Formula, Symmetry, System, Method, Result
Ba2La2SbAs, Cmcm, -, WC, mean density of states in a window of roughly ±0.4 eV centred on E_F 1.071 states/eV per atom
1T-ZrTe2, P-3m1, "Ti substituting for Zr, 25% Ti", rev-vdW-DF2, mean density of states in a window of roughly ±0.4 eV centred on E_F 0.397 states/eV per atom
D019 WCo3, P63/mmc, "sodium-for-tungsten substitution, on 1 of 6 sublattice sites", DFT-PBEsol, mean density of states in a window of roughly ±0.4 eV centred on E_F 1.117 states/eV per atom; total spin magnetic moment of the cell 0.000 Bohr magnetons; highest spin moment of any atom 0.000 Bohr magnetons
MnAl, Pm-3m, "Be substituting for Al, 1 in 16", r²SCAN-L, mean density of states in a window of roughly ±0.4 eV centred on E_F 0.752 states/eV per atom; spin polarisation in the vicinity of the Fermi level -21.21 %; total spin magnetic moment of the cell 45.2 Bohr magnetons; highest spin moment of any atom 2.942 Bohr magnetons
Mg2YPd5, I4/mmm, "Zn substituting for Mg, 1 in 8", DFT-r2SCAN, mean density of states in a window of roughly ±0.4 eV centred on E_F 0.313 states/eV per atom
Ti3Ir, Fm-3m, "neutral titanium vacancy (next to 8 Ti), 32 atoms per supercell", r²SCAN+rVV10, mean density of states in a window of roughly ±0.4 eV centred on E_F 1.373 states/eV per atom
Y4CuIn, P21/m, "strontium-for-yttrium substitution (12-fold site), on 1 of 16 sublattice sites", DFT (LDA), mean density of states in a window of roughly ±0.4 eV centred on E_F 1.075 states/eV per atom
Hf3Zr3In, P63/m, -, MS-PBEl, mean density of states in a window of roughly ±0.4 eV centred on E_F 1.017 states/eV per atom
Y2Pt3AlGe4, P-4m2, -, r²SCAN+SOC, mean density of states in a window of roughly ±0.4 eV centred on E_F 0.251 states/eV per atom
Ti12Ir2CuNi, Fm-3, -, DFT (LDA), mean density of states in a window of roughly ±0.4 eV centred on E_F 1.344 states/eV per atom
WVO4, Pmn21, -, r²SCAN+rVV10, mean density of states in a window of roughly ±0.4 eV centred on E_F 0.310 states/eV per atom; spin polarisation in the vicinity of the Fermi level 44.86 %; highest spin moment of any atom 1.464 Bohr magnetons
Ca2MgZnBi4, C2, "gallium-for-zinc substitution, on 1 of 4 sublattice sites", DFT-r2SCAN, mean density of states in a window of roughly ±0.4 eV centred on E_F 0.209 states/eV per atom
CaSc2Pt3, P4/mmm, "silver-for-platinum substitution (14-fold site), on 1 of 12 sublattice sites", DFT-PBEsol, mean density of states in a window of roughly ±0.4 eV centred on E_F 0.522 states/eV per atom
Zr8In2C3N3, P-3m1, -, optB88-vdW, mean density of states in a window of roughly ±0.4 eV centred on E_F 0.277 states/eV per atom
Ca3Mg4La, P4/mmm, "neutral magnesium vacancy (next to 4 Ca and 4 La), 32 atoms per supercell", DFT-HSE06, mean density of states in a window of roughly ±0.4 eV centred on E_F 0.787 states/eV per atom
La2PdCu3Al4, P-4m2, "neutral lanthanum antisite on the palladium site, 40 atoms per supercell", DFT-HSE06, mean density of states in a window of roughly ±0.4 eV centred on E_F 0.478 states/eV per atom
Ni4Cu3Al7, Amm2, "germanium-for-aluminum substitution (site 2 of 7), 14.3% Ge doping", r²SCAN+rVV10, mean density of states in a window of roughly ±0.4 eV centred on E_F 0.273 states/eV per atom
Co2PtNi, I4/mmm, "neutral platinum vacancy, 36 atoms per supercell", r²SCAN+rVV10, mean density of states in a window of roughly ±0.4 eV centred on E_F 0.842 states/eV per atom; spin polarisation in the vicinity of the Fermi level -66.29 %; total spin magnetic moment of the cell 45.52 Bohr magnetons; highest spin moment of any atom 2.128 Bohr magnetons
MgRh2Si, Cmcm, -, DFT-HSE06, mean density of states in a window of roughly ±0.4 eV centred on E_F 0.358 states/eV per atom
TaNb2W4Mo, Pmmm, "neutral tantalum vacancy, 32 atoms per supercell", DFT-HSE06, mean density of states in a window of roughly ±0.4 eV centred on E_F 0.502 states/eV per atom
TaSi2 (tantalum disilicide), P3112, "arsenic-for-silicon substitution, on 1 of 18 sublattice sites", DFT-PBEsol, mean density of states in a window of roughly ±0.4 eV centred on E_F 0.309 states/eV per atom
ZrNi4In, F-43m, "gold-for-nickel substitution, on 1 of 16 sublattice sites", DFT-r2SCAN, mean density of states in a window of roughly ±0.4 eV centred on E_F 0.800 states/eV per atom
Ca4Pt3, R-3m, "neutral platinum self-interstitial, 28 atoms per supercell", N12, mean density of states in a window of roughly ±0.4 eV centred on E_F 0.322 states/eV per atom
ZrTe, P-6m2, "In substituting for Zr, 1 in 18", r²SCAN+SOC, mean density of states in a window of roughly ±0.4 eV centred on E_F 0.314 states/eV per atom
W2RuNi, P4/mmm, "palladium-for-nickel substitution, on 1 of 8 sublattice sites", DFT (LDA), mean density of states in a window of roughly ±0.4 eV centred on E_F 0.619 states/eV per atom
Fe5Co2Ni, I4/mmm, "neutral cobalt antisite on the iron site (next to 8 Fe), 32 atoms per supercell", DFT-PBEsol, mean density of states in a window of roughly ±0.4 eV centred on E_F 0.922 states/eV per atom; spin polarisation in the vicinity of the Fermi level -58.17 %; total spin magnetic moment of the cell 68.63 Bohr magnetons; highest spin moment of any atom 2.724 Bohr magnetons
Sc2Ir3Sn2, R3m, -, DFT-PBEsol, mean density of states in a window of roughly ±0.4 eV centred on E_F 0.413 states/eV per atom
PdGeTe, P213, -, DFT-r2SCAN, mean density of states in a window of roughly ±0.4 eV centred on E_F 0.298 states/eV per atom
LaY2IrO7, Cmcm, -, AM05, mean density of states in a window of roughly ±0.4 eV centred on E_F 0.390 states/eV per atom; spin polarisation in the vicinity of the Fermi level -25.50 %; highest spin moment of any atom 1.115 Bohr magnetons
Sc4IrCu2Al, R-3m, "tantalum-for-scandium substitution (next to 3 Al, 4 Cu, 1 Ir and 6 Sc), on 1 of 16 sublattice sites", DFT-r2SCAN, mean density of states in a window of roughly ±0.4 eV centred on E_F 0.564 states/eV per atom
MgHf2In3, P4/mmm, "mercury-for-indium substitution (next to 4 Hf, 4 In and 4 Mg), 16.7% Hg doping", DFT-r2SCAN, mean density of states in a window of roughly ±0.4 eV centred on E_F 0.479 states/eV per atom
LaIrZn, Pnma, -, optB88-vdW, mean density of states in a window of roughly ±0.4 eV centred on E_F 0.527 states/eV per atom